Simulation summary

| Compound | Space group | Case | Functional | Remark | Result |
|---|---|---|---|---|---|
| α-quartz silica | - | Tc$_{\mathrm{Si}}$ center, net spin 3 μB at charge 0 and 4 μB at charge -1 | HISS | from an extrapolated curve; such barriers missed their lab check, and real ones can be far lower | classical barrier for electron capture at charge state 0 (configuration-coordinate diagram) 1.03 eV |
| V_O near the HfO$_{2}$/GaAs(001) interface (Ga-terminated GaAs) | - | 0.1 Å into the GaAs from interface 1, the upper cation-terminated (001) face of GaAs against HfO2, total charge 0, reaction: the O vacancy + H2 → 2 H on its cations | HISS | one path at one site in one model; the products have a lower arrangement; not checked against measurements | back-reaction barrier, E$_{b}$,rev 1.40 eV; reaction energy (negative = exothermic) 0.26 eV |
| monoclinic HfO2 | P21/c | C on O's site next to Y on Hf's site, charge +2, spin 1/2, on the O site with 3 Hf at a mean 2.08 Å, about C1 symmetry, nucleus: O with 1 C at 1.37 Å, 1 Hf at 2.12 Å and 1 Y at 2.29 Å, 1.37 Å from the atom with the most spin | r2SCAN on HSE06 geometries | - | ¹⁷O quadrupolar coupling constant C$_{Q}$ -7.70 MHz; net unpaired spin inside the atomic Voronoi polyhedron 0.119 electrons |
| N diffusion into the Si-terminated C54-TiSi$_{2}$(111) surface | - | axes a < b < c, 1.5 N atoms/nm², from its most stable site up to 2.15 Å deep to that 2.15 to 4.3 Å deep | BEEF-vdW on rescaled rev-vdW-DF2 geometries | not checked against measurements; the clean surface is partly reconstructed; not the effective barrier, as the route passes a lower minimum that would trap the atom | energy of the saddle point relative to the starting site, without zero-point energy 1.43 eV |
| hexagonal gallium nitride | - | N$_{\mathrm{i}}$–Sc$_{\mathrm{Ga}}$ complex, charge +2, Cs symmetry, local vibrational mode: the 2nd highest of 3, in a phonon gap | r2SCAN | its lab check passed, but had no case like this | Δω$_{harm}$ (¹⁴N → ¹⁵N at the defect N) -7.1 cm⁻¹; change in harmonic vibrational wavenumber when one ¹⁴N lying 1.18 Å from the defect's nitrogen is replaced by ¹⁵N -6.0 cm⁻¹ |
| amorphous In-Ga-Zn oxide (In:Ga:Zn = 10:1:1) | - | O atom (bonded to 2 In and 1 Ga; 2.73 Å from the defect) at an O vacancy with one H 2.3 Å away (charge -1; as H on metal; the missing O was bonded to 3 In; the metals nearest to the vacant site are In at 1.5 Å, In at 1.9 Å, In at 2.3 Å, In at 3.1 Å and In at 3.5 Å) | LAK on r2SCAN geometries | such values missed their lab check; a learned potential made the glass; it may ionize in a larger cell; metals trap two of the electrons, and in HSE06 such forms are almost never as stable as charge +1 | ¹⁷O quadrupolar coupling constant C_Q 3.76 MHz |
| clean anatase TiO$_{2}$(101) | - | surface Ti atom (bonded to 5 O, and to N of the adsorbate; 0.7 Å below the adsorbate-free surface's top heavy atom) beside intact adsorbed HNMe2, coverage 0.86 per nm² | HSE06 ΔSCF on r2SCAN+rVV10 geometries | less sure for a transition metal in a compound | Ti 2p3/2 BE shift from the substrate signal -0.10 eV |
| oxidation of the Ge–Ge bond in the Ge model cluster GeH(GeH$_{3}$)$_{2}$-GeH$_{3}$ by aqueous H$_{2}$SO$_{5}$ | - | 3 further explicit waters, etchant at 1 mol/L, its parts already together, one-step oxidation | ωB97M-V/SMD//B3LYP-D4 | this method missed its lab check; B3LYP-D4 and ωB97M-V disagree, so the saddle may be misplaced; probably too high, as this functional overestimates saddles with a long O-O bond; ωB97M-V's barriers for Ge and SiGe are far above those from measured etch rates | gas-phase electronic contribution to the activation free energy at 25 °C 76.9 kJ mol⁻¹; continuum solvation correction ΔΔG_solv to the free-energy barrier at 25 °C 16.5 kJ mol⁻¹; ΔZPE term of the free-energy barrier ΔG‡ at 25 °C -2.4 kJ mol⁻¹; thermal enthalpy contribution to ΔG‡ at 25 °C 3.9 kJ mol⁻¹; −TΔS‡ at 25 °C 48.6 kJ mol⁻¹ |
| bare GaP(110) slab | - | etch step *GaCl2 + Cl2(g) → *GaCl2-Cl + Cl (on 1 P), where Cl is shared with Ga (Cl2 splitting its Cl-Cl bond; once the site has reacted with 2 Cl2), 1.25 nm² cell | rev-vdW-DF2//r2SCAN+rVV10 | not checked against measurements; a barrierless path may exist; a higher saddle may lie on the way; a lower path may exist; the molecule first splits at other atoms; the saddle covers only a later part of the step | E$_{a}$ from the start of the path 0.29 eV; saddle-point energy relative to the separated-reactant asymptote -2.94 eV |
| baddeleyite (zirconia) | - | Pt$_{\mathrm{i}}$ diffusion, path: the lowest for long-range travel along one line, charge +2 | PBEsol | not checked against measurements | E$_{mig}$ 3.63 eV |
| wurtzite aluminum nitride | - | Ti$_{\mathrm{Al}}$–Be$_{\mathrm{Al}}$ complex, in its lowest form at each charge | HSE06 | not checked against measurements | E(0/−) - E$_{VBM}$ 4.05 eV; pressure coefficient of the (0/-1) charge transition level with respect to the valence band edge 15 meV/GPa; d(E$_{C}$ − E$_{T}$)/dp, 0/-1 level 28 meV/GPa |
| hydrolytic cleavage of the zirconium–oxygen bond of the ZrO$_{2}$ model compound Zr(OH)$_{3}$-OZr(OH)$_{3}$ by H$_{3}$O⁺ in aqueous acid | - | 6 further explicit waters, etchant at 1 mol/L, hydrolysis | ωB97M-V/SMD//B3LYP-D4 | this method missed its lab check; includes the metal's uptake of water; the metal may hold too few waters; forms with a further bridge, which can be much lower, were left out | relative electronic energy of the pre-reactive complex (separated reactants set to zero) -221.1 kJ mol⁻¹; electronic energy of the transition state relative to the separated reactants (Zr-O forms and Zr-O breaks) -159.5 kJ/mol; electronic energy of the post-reactive complex measured from the reactants at infinite separation -184.8 kJ mol⁻¹ |
| the aqueous oxidation of the Si-C bond of Si(OH)2F-CH3 (a cluster model of a low-k organosilicate) by peracetic acid | - | 3 further explicit waters, etchant at 1 mol/L, multistep oxidation | r2SCAN-D4/SMD//B3LYP-D4 | this method missed its lab check | Gibbs free energy of the reactant complex relative to the separated reactants at 25 °C 10.7 kJ mol⁻¹; Gibbs free energy change for forming the intermediate adduct from the separated reactants at 25 °C 50.7 kJ mol⁻¹; Gibbs energy of the second transition state relative to the separated reactants (C-O forms, Si-C breaks and O-O breaks, 25 °C) 85.0 kJ/mol; Gibbs free energy of the product complex relative to the separated reactants at 25 °C -315.8 kJ mol⁻¹ |
| boron nitride | F$\bar{4}$3m | H$_{\mathrm{i}}$–H$_{\mathrm{i}}$ complex, charge 0, C3v symmetry | RPBE at r2SCAN's lattice | - | H-N bond distance at the defect site 0.993 Å; H···N distance to the nearest acceptor faced by the defect's H nearest to N 2.027 Å; defect bond length d_H-B (shortest) 1.102 Å |
| an SnS-type monolayer of PbSnSeTe (Sn and Se above, Pb and Te below) | - | in a form with no polar shift, on its own relaxed lattice | PBEsol | not checked against measurements | ΔE vs. the polar structure 30.39 meV per 4-atom cell |
| Rh(hfac)(ads) + H(ads) → Rh(ads) + Hhfac(ads) on Rh(100) | - | Hhfac: hexafluoroacetylacetone (enol), hfac: hexafluoroacetylacetonate | rev-vdW-DF2 | this method puts whole depositions too far uphill; a bond is so stretched that an adsorbate may be little more than its pieces | reaction energy with each species adsorbed separately -0.07 eV |
| Pt adatom at a close-packed Al(100) step | - | - | transition-state theory on r2SCAN+rVV10 | this method missed its lab check on barriers; the prefactor is assumed, and may be tenfold off; only a scale, as the barrier is under 3 kT | single-path rate of terrace migration by hopping at 25 °C 2e+12 s⁻¹; single-path rate of terrace migration by hopping at 100 °C 2.2e+12 s⁻¹; single-path rate of terrace migration by hopping at 250 °C 2.4e+12 s⁻¹; single-path rate of terrace migration by hopping at 400 °C 2.6e+12 s⁻¹ |
| ZnF$_{2}$(101) facet | - | reaction Zn(hfac)2* → Zn vacancy + Zn(hfac)2(g) at a top Zn atom (originally bonded to 5 F), 1.32 nm² cell | ωB97M-V//r2SCAN+rVV10 | not checked against measurements; a state may be metastable; a structure isn't fully relaxed | etch product desorption energy 3.29 eV |
| TiN(111) with NH adsorbed at 100% of the lattice positions that the next N atoms would occupy | - | C atom (bonded to 3 H and C; one of 2 alike) of intact adsorbed AlMe2(OiPr), coverage 1.08 per nm² | r2SCAN+rVV10 | an idealized termination | shortest C-H bond distance 1.09 Å; largest bonded C–H distance 1.10 Å; bond distance R(C–C) 1.52 Å; height h above the top non-H atom of the adsorbate-free slab 3.6 Å |
| gas-phase proton-transfer reaction SnHCl + H$_{2}$ → SnH$_{2}$ + HCl | - | - | PW6B95-D3(BJ)//ωB97X-D3(BJ) | - | heat of reaction ΔH at 298 K 129.5 kJ mol⁻¹ |
| Hf$_{2}$Si$_{2}$O$_{5}$N$_{2}$ in the amorphous state | - | one H2 molecule, at one cell's bottleneck, centred 1.77 Å from the nearest atom of the undisturbed glass, closest contact H to O 1.83 Å, at the transition state | r2SCAN+rVV10 | a learned potential made the glass; bonds of the glass change; what the saddle joins is unconfirmed; the barrier is only a lower bound for its path | ω$_{harm}$ of the guest (highest mode, fixed host) 4020 cm⁻¹; 2nd highest harmonic normal-mode frequency of the gas species with the glass network fixed 970 cm⁻¹; rigid-host harmonic frequency ω of guest mode 3 (in descending order of frequency) 910 cm⁻¹; 4th highest guest harmonic frequency in the frozen-host approximation 650 cm⁻¹; 5th highest guest harmonic frequency in the frozen-host approximation 620 cm⁻¹ |
| a-Ga-Zn-O (cation ratio Ga:Zn = 2:1) | - | Zn atom (neighbours O at 1.99, 2.02 and 2.04 Å; H at 1.71 Å; nearest metal Zn at 2.90 Å; 1.71 Å from the defect) at an O vacancy with one H 3.0 Å away (charge 0; as H on metal; the missing O was bonded to 2 Ga and 2 Zn; the metals nearest to the vacant site are Ga at 1.9 Å, Zn at 2.1 Å, Ga at 2.1 Å, Zn at 3.2 Å and Ga at 3.2 Å) | r2SCAN | a learned potential made the glass; this form is never the stable one in HSE06 | s contribution to the local spin moment in the PAW sphere 0.010 electrons; p component of the local spin magnetization in the PAW sphere 0.012 electrons; d-projected spin population within the atomic PAW sphere 0.005 electrons |
| zinc-blende GaAs | F-43m | N on As's site next to Sn on Ga's site, in its lowest form at each charge | r2SCAN | - | lowest principal value of the defect elastic dipole, q = -1, Fermi energy at the valence-band maximum (expansion positive) -9.6 eV; middle eigenvalue of the elastic dipole tensor, charge state -1, E$_{F}$ at the valence band maximum (positive for lattice expansion) -9.6 eV; largest elastic dipole eigenvalue at charge -1, Fermi energy at the valence-band maximum (positive if the lattice expands) 6.3 eV |
| clean diamond(100)-(2×1) surface with symmetric dimers | - | Cl atom (in C2H6ClSi; bonded to Si) of reacted SiMe3Cl (split into C2H6ClSi (on C) and CH3 (on C)), coverage 0.99 per nm² | PBEsol ΔSCF on r2SCAN+rVV10 geometries | not checked against measurements; other products may be lower | Cl 2p3/2 binding energy minus that of Cl bonded to Si in gaseous SiMe3Cl -0.53 eV |
| Al$_{8}$SbAs$_{7}$ | F$\bar{4}$3m | C$_{\mathrm{As}}$ center, an ordered alloy, on the 24g site with 4 Al neighbours at a mean 2.47 Å | r2SCAN | - | distance between C and its nearest neighbor Al in the -1 charge state 2.02 Å; distance of the C atom from the lattice site, charge -1 0.00 Å |
| amorphous In-Ga-Zn-O (In:Ga:Zn = 2:3:1) | - | O atom (bonded to 3 In and 1 Zn at 2.06 to 2.33 Å), defect-free, quenched sample 4 | HSE06 on r2SCAN geometries | such values missed their lab check; a learned potential made the glass | ¹⁷O quadrupolar coupling constant C_Q 2.79 MHz |
| monoclinic P21/c Hf$_{0.5}$Zr$_{0.5}$O$_{2}$ with 6.25% cation-site Lu doping and 1.56% of O sites vacant for charge compensation | - | clamped to the polar phase's (001) plane at -2% biaxial strain, in its own lowest orientation, one quasi-random Hf15Zr15Lu2O63 cell | HSE06 on r2SCAN+rVV10 geometries | not checked against measurements | energy relative to the polar o-phase (Pca2_1) film -43.0 meV per formula unit |
| ZnMgSe$_{2}$ | P$\bar{4}$m2 | C$_{\mathrm{Mg}}$ center, an ordered alloy | r2SCAN+rVV10 with HSE06 band edges | the host's gap may be too narrow | E(2+/+) - E$_{VBM}$ 1.03 eV; E$_{CBM}$ - E(2+/+) 1.91 eV; E(+/0) - E$_{VBM}$ 1.40 eV; E$_{CBM}$ - E(+/0) 1.55 eV; E(0/−) - E$_{VBM}$ 1.82 eV; E$_{CBM}$ - E(0/−) 1.12 eV |
| amorphous In-Ga-Zn oxide (In:Ga:Zn = 3:1:1) | - | In atom (bonded to 6 O; 3.95 Å from the defect) at an O vacancy holding one H (charge +1; as H on metal; the missing O was bonded to 3 In and 1 Zn; nearest metals In at 2.1 Å, In at 2.2 Å, Zn at 2.2 Å, In at 2.4 Å and Ga at 2.9 Å) | r2SCAN | such values missed their lab check, which had only other elements; a learned potential made the glass | ¹¹⁵In quadrupolar coupling constant C_Q 121 MHz; asymmetry η$_{Q}$ of the quadrupole coupling tensor 0.61 |
| nitrogen dangling bond with three Al neighbours plus an added F atom, near the interface of an Al$_{2}$O$_{3}$ on Al$_{0.25}$Ga$_{0.75}$N(0001) stack | - | 1.3 Å into the Al0.25Ga0.75N from interface 2, the N face, (000-1), of Al0.25Ga0.75N against Al2O3 | TASK | one site in one model; shallow levels aren't counted; a lower structure may be missing; the passivant doesn't stay bonded at the defect; the defect moves or rebonds away from this site | stable charge state q at E$_{F}$ = E$_{V}$ (Al$_{0.25}$Ga$_{0.75}$N) 0.00 e; q(E$_{F}$ = E$_{CBM}$), Al$_{0.25}$Ga$_{0.75}$N -2 e |
| SiH3 adsorbed on Si-terminated tetragonal MoSi2(112) precovered with 3.6 (Cp) per nm² | - | 1.65 nm² cell | r2SCAN+rVV10//rev-vdW-DF2 | the same calculation in rev-vdW-DF2 missed its lab check on clean surfaces; the layer rearranges into a higher form than its reference, and a lower one may exist; the search may have missed a lower arrangement of the layer | formation energy ΔE$_{f}$ with respect to gaseous SiH$_{4}$ and H$_{2}$ -0.40 eV |
| a-In-Ga-O (cation ratio In:Ga = 1:5) | - | Ga atom (bonded to 4 O; 3.22 Å from the defect) at an O vacancy (charge +2; the missing O was bonded to 3 Ga; nearest metals Ga at 2.2 Å, Ga at 2.6 Å, Ga at 2.9 Å, Ga at 3.1 Å and Ga at 3.1 Å) | r2SCAN | not checked against measurements; a learned potential made the glass; without the cell's charged background, about 0.2 eV higher per unit of positive charge; with the core hole its sign may differ | initial-state contribution to the Ga 1s binding energy shift from the average over Ga atoms in the defect-free film 0.26 eV; initial-state Ga 1s core-level shift (CLS) from the same atom's binding energy in the pristine structure 0.02 eV |